At the r2SCAN+rVV10 level, a (10-10)-oriented YPd2Si surface (space group P63/mmc) (11.0 Å thick) (remark: doubtful) shows an average DOS within approximately ±0.2 eV of the Fermi level of 0.523 states/eV per atom.